DFT results

Calculations on HfZrMn4 (F-43m) (spins tetrahedral) with WC yield an electronic DOS in a window of about ±0.2 eV centered on the Fermi energy of 1.698 states/eV per atom and a highest spin magnetic moment among all atomic sites of 0.191 Bohr magnetons.

Calculations on MnIr3Al2 (P-3m1) (under 10 GPa) with r2SCAN yield an electronic DOS in a window of about ±0.2 eV centered on the Fermi energy of 0.325 states/eV per atom, a spin polarization ratio near the Fermi energy of 66.82 % and a highest spin magnetic moment among all atomic sites of 3.604 Bohr magnetons.

Calculations on TiRh (P4/mmm) with LDA (VWN) yield an electronic DOS in a window of about ±0.2 eV centered on the Fermi energy of 1.259 states/eV per atom and a mean Fermi speed of 3.490 10⁵ m/s.

Calculations on B1 CeN ((111)-plane biaxial strain: -1%) with LDA yield an electronic DOS in a window of about ±0.2 eV centered on the Fermi energy of 1.331 states/eV per atom and a mean Fermi speed of 2.157 10⁵ m/s.

With PBEsol, we obtain for Ni4IrCu2 (C2/m) an electronic DOS in a window of about ±0.2 eV centered on the Fermi energy of 1.424 states/eV per atom, a G_Hill of 96.02 GPa, a Hill-averaged Young's modulus of 253.0 GPa, a VRH Poisson's ratio of 0.317, a polycrystalline longitudinal sound velocity of 5.533 km/s and a transverse wave speed c_T in a polycrystalline solid of 2.862 km/s.

Calculations on HfN (P-62m) ((0001)-plane biaxial strain: +3%) with SOGGA yield an electronic DOS in a window of about ±0.2 eV centered on the Fermi energy of 0.629 states/eV per atom, an elastic strain energy of 32.36 meV/atom and an average in-plane stress (tensile positive) of 13.81 GPa.

Calculations on ReF6 (R-3) with LDA yield an electronic DOS in a window of about ±0.2 eV centered on the Fermi energy of 1.014 states/eV per atom, a spin polarization ratio near the Fermi energy of 96.42 % and a highest spin magnetic moment among all atomic sites of 0.747 Bohr magnetons.

Calculations on CeZnIn (P63/mmc) ((11-20)-plane biaxial strain: +2.25%) with rev-vdW-DF2 yield an electronic DOS in a window of about ±0.2 eV centered on the Fermi energy of 2.310 states/eV per atom, a spin polarization ratio near the Fermi energy of 57.57 % and a highest spin magnetic moment among all atomic sites of 0.749 Bohr magnetons.

With r2SCAN, we obtain for LaMn2 (Fd-3m) (remark: not the ground state) an electronic DOS in a window of about ±0.2 eV centered on the Fermi energy of 1.074 states/eV per atom, a spin polarization ratio near the Fermi energy of -48.77 %, a G_Hill of 26.44 GPa, a Hill-averaged Young's modulus of 64.94 GPa, an elastic constant C11 of 65.90 GPa and an elastic constant C12 of 26.73 GPa.

With TM, we obtain for CaNiSi2 (P63/mmc) an electronic DOS in a window of about ±0.2 eV centered on the Fermi energy of 0.317 states/eV per atom and an E − E(Cmcm) of 9.36 meV/atom.

Calculations on Gd2NiAl4Si2 (I4/mmm) with PBEsol yield an electronic DOS in a window of about ±0.2 eV centered on the Fermi energy of 0.399 states/eV per atom, a spin polarization ratio near the Fermi energy of -20.70 % and a highest spin magnetic moment among all atomic sites of 6.801 Bohr magnetons.

Calculations on CoSc2O (R-3m) (-1% uniaxial strain along [0001]) with HSEsol yield an electronic DOS in a window of about ±0.2 eV centered on the Fermi energy of 0.439 states/eV per atom, a mean Fermi speed of 4.700 10⁵ m/s, an elastic strain energy of 1.001 meV/atom and a σ_uniaxial (tensile > 0) of -2.216 GPa.

Calculations on ordered Sb2S0.5Se2.5 (C2/m) ((001)-plane biaxial strain: -3.6%) with MS1 yield an electronic DOS in a window of about ±0.2 eV centered on the Fermi energy of 0.225 states/eV per atom.

With HSE06, we obtain for Rh5Cu (P-3m1) an electronic DOS in a window of about ±0.2 eV centered on the Fermi energy of 0.846 states/eV per atom.

Calculations on Rh6IrPt (P4/mmm) with r2SCAN yield an electronic DOS in a window of about ±0.2 eV centered on the Fermi energy of 1.230 states/eV per atom.

With HSE06, we obtain for Co4Ga3Pb (R-3m) an electronic DOS in a window of about ±0.2 eV centered on the Fermi energy of 0.330 states/eV per atom.

With r2SCAN, we obtain for Fe5Ir (Amm2) (+0.75% shear strain between [100] and [001]) an electronic DOS in a window of about ±0.2 eV centered on the Fermi energy of 1.127 states/eV per atom and a spin polarization ratio near the Fermi energy of -43.05 %.

Calculations on YNi4Cd (F-43m) (+1% biaxial strain in the (001) plane) with WC yield an electronic DOS in a window of about ±0.2 eV centered on the Fermi energy of 0.773 states/eV per atom.

In the lab, MnCo2Si (Fm-3m) shows an ordered moment of 3.6 μB (L21, for Mn). Calculations on Heusler MnCo2Si (Fm-3m) with LDA yield an electronic DOS in a window of about ±0.2 eV centered on the Fermi energy of 0.416 states/eV per atom, a mean Fermi speed of 3.991 10⁵ m/s, a spin polarization ratio near the Fermi energy of 41.13 % and a highest spin magnetic moment among all atomic sites of 2.756 Bohr magnetons.

Calculations on Ta2RuCo3 (R-3m) with WC yield an electronic DOS in a window of about ±0.2 eV centered on the Fermi energy of 1.502 states/eV per atom.

With PBEsol, we obtain for CdCoF5 (Immm) an electronic DOS in a window of about ±0.2 eV centered on the Fermi energy of 0.678 states/eV per atom and a highest spin magnetic moment among all atomic sites of 2.975 Bohr magnetons.

Calculations on HfZrVS6 (R3) with vdW-DF yield an electronic DOS in a window of about ±0.2 eV centered on the Fermi energy of 0.523 states/eV per atom, a spin polarization ratio near the Fermi energy of 97.59 % and a highest spin magnetic moment among all atomic sites of 1.062 Bohr magnetons.

Calculations on Ti4AlC2O (P-6m2) with HSE06 yield an electronic DOS in a window of about ±0.2 eV centered on the Fermi energy of 0.264 states/eV per atom, a G_Hill of 146.4 GPa, a Hill-averaged Young's modulus of 348.2 GPa, an elastic constant C11 of 404.2 GPa, an elastic constant C12 of 77.91 GPa and an elastic constant C13 of 85.26 GPa.

With PBEsol+SOC, we obtain for Lu2Mo2C3 (C2/m) ((001)-plane biaxial strain: +0.75%) an electronic DOS in a window of about ±0.2 eV centered on the Fermi energy of 0.320 states/eV per atom.

Calculations on Hf5Ir (C2/m) (with the lattice vectors of Ta5Ir) with PBEsol yield an electronic DOS in a window of about ±0.2 eV centered on the Fermi energy of 1.159 states/eV per atom, a G_Hill of 54.70 GPa, a Hill-averaged Young's modulus of 151.7 GPa, a VRH Poisson's ratio of 0.387, a polycrystalline longitudinal sound velocity of 4.083 km/s and a transverse wave speed c_T in a polycrystalline solid of 1.756 km/s.

Calculations on Zr5Zn4Al (P4/mmm) with r2SCAN yield an electronic DOS in a window of about ±0.2 eV centered on the Fermi energy of 0.528 states/eV per atom.

Calculations on MoS2 (R-3m) with LDA yield an electronic DOS in a window of about ±0.2 eV centered on the Fermi energy of 0.485 states/eV per atom and a mean Fermi speed of 3.262 10⁵ m/s.

Calculations on Hf2GaC (R3m) (under 6 GPa) with WC (remark: doubtful: the average over energy may be far from the value at the Fermi level itself, and can even change the other way) yield an electronic DOS in a window of about ±0.2 eV centered on the Fermi energy of 0.280 states/eV per atom.

With PBEsol, we obtain for Fe5Ir4 (I4/mmm) (+3.6% shear strain between [110] and [001]) (remark: not the ground state) an electronic DOS in a window of about ±0.2 eV centered on the Fermi energy of 1.345 states/eV per atom, a spin polarization ratio near the Fermi energy of 5.57 %, a highest spin magnetic moment among all atomic sites of 1.955 Bohr magnetons, an elastic strain energy of 10.04 meV/atom and a shear stress τ of 7.227 GPa.

Calculations on Y4Zn4AlPb (P4/m) ((100)-plane biaxial strain: -0.8%) with r2SCAN yield an electronic DOS in a window of about ±0.2 eV centered on the Fermi energy of 0.537 states/eV per atom, an elastic strain energy of 1.347 meV/atom and an average in-plane stress (tensile positive) of -1.204 GPa.

Calculations on Mn6CAs2 (P-31m) (under 10 GPa) with r2SCAN yield an electronic DOS in a window of about ±0.2 eV centered on the Fermi energy of 0.534 states/eV per atom, a spin polarization ratio near the Fermi energy of -4.20 % and a highest spin magnetic moment among all atomic sites of 3.007 Bohr magnetons.

With PBEsol, we obtain for Hf2MoSiC4 (P3m1) an electronic DOS in a window of about ±0.2 eV centered on the Fermi energy of 0.354 states/eV per atom.